Simulation summary

With HISS, we obtain for Cu2TaZn3 (P4/mmm) a D(E) averaged from about 0.4 eV below to about 0.4 eV above EF of 0.254 states/eV per atom.
With LDA, we obtain for Vac_Cu× in Cu6O8Sn (Fm-3m) (30 atoms/cell) a D(E) averaged from about 0.4 eV below to about 0.4 eV above EF of 0.418 states/eV per atom.
With GAM, we obtain for Ru_Fe (next to 5 Co and 3 Fe) in Co3Fe5 (R-3m) (sublattice concentration 1/20) a D(E) averaged from about 0.4 eV below to about 0.4 eV above EF of 0.501 states/eV per atom, a spin polarization near the Fermi level of -42.89 %, a cell spin magnetic moment of 76.41 Bohr magnetons and a maximum site-projected spin moment of 2.907 Bohr magnetons.
Calculations on PTa2 (I4/mcm) with r²SCAN yield a D(E) averaged from about 0.4 eV below to about 0.4 eV above EF of 0.574 states/eV per atom.
With GGA-PBEsol, we obtain for Cu_Pd (site 2 of 3) in Pd5Sc4Y (P4/mmm) (sublattice concentration 1/20) a D(E) averaged from about 0.4 eV below to about 0.4 eV above EF of 0.689 states/eV per atom.
With r²SCAN, we obtain for Co substituting for Ni (site 1 of 3) in MnFe5Ni6 (P4/mmm) (8.33% Co) a D(E) averaged from about 0.4 eV below to about 0.4 eV above EF of 0.672 states/eV per atom, a spin polarization near the Fermi level of -58.73 %, a cell spin magnetic moment of 45.59 Bohr magnetons and a maximum site-projected spin moment of 3.668 Bohr magnetons.
With GGA-PBEsol, we obtain for Ag3PSe4 (P-43m) a D(E) averaged from about 0.4 eV below to about 0.4 eV above EF of 0.271 states/eV per atom.
With r²SCAN-L, we obtain for a neutral Pd vacancy in Pt2Pd (I4/mmm) (27-atom cell) a D(E) averaged from about 0.4 eV below to about 0.4 eV above EF of 1.488 states/eV per atom.